DFT (r2SCAN) predicts that Mg₃Ag₃Ga₈ (space group Immm, no. 71) has a states at the Fermi level of 0.20 per eV per atom.
r2SCAN+rVV10 gives C₁₃H₁₆O₄S₂ (space group P2₁, no. 4) a volume of 10 Å³/atom.
DFT (r2SCAN) predicts that ScMgRhIr (space group F4̄3m, no. 216) (remark: metallic, and in good metals electrons carry most of the heat) has an electronic thermal conductivity by Wiedemann Franz at 300 K of 190 W/(m K), a bulk over shear modulus of 2.10, a longitudinal sound speed of 5.11 km/s, a transverse sound speed of 2.75 km/s, a mean sound speed of 3.08 km/s, a Debye temperature of 366 K and a minimum lattice thermal conductivity of 0.94 W/(m K).
hybrid DFT (HSE06) predicts that Cs₂CuScBr₆ (space group Fm3̄m, no. 225) has a calculated band gap of 3.5 eV.
DFT (r2SCAN) predicts that TiNbCo₄ (space group F4̄3m, no. 216) has a site moments (Ti) of -0.20 μB and a site moments (Co) of 1.51 μB.
r2SCAN+U gives CrRhSnO₆ (space group P4₂nm, no. 102) a spin polarisation of current of 100 %.
DFT (r2SCAN) gives dimolybdenum carbide (Mo₂C) (space group Pnnm, no. 58) an absorption of a small sphere in water (400 to 700 nm) of 12 μm²/μm³ and an absorption of a small sphere in water (700 to 1350 nm) of 4.2 μm²/μm³.
DFT (r2SCAN) predicts that ScZrZn₄ (space group Immm, no. 71) has an absorption of a small sphere in water (400 to 700 nm) of 21 μm²/μm³ and an absorption of a small sphere in water (700 to 1350 nm) of 6.6 μm²/μm³.